First-principles data

Q: What does r²SCAN give for MnFe7 [I4/mmm]?
A: The G-modulus is 71 GPa and the elastic modulus is 185 GPa.